{"compound": "trigonal Mo₃Se₇TaTe", "space_group": "P3m1", "system": "P replacing Te (P_Te), 1 in 4", "method": "rVV10", "remark": "doubtful: the cells may differ in a second way, such as a distortion that only some of them made, so their differences needn't come from the stated change", "DOS near EF (about ±0.4 eV) [states/eV per atom]": 0.351}
{"compound": "Ba3Pd4Zn4", "space_group": "I-43m", "method": "MACE-MPA-0 (machine-learned potential)", "atomic volume [A^3/atom]": 24.3}